{"formula": "Zn2SnGeN4", "sg": "Pmn21", "xc": "HSE06", "volume [Å³/atom]": 12.3}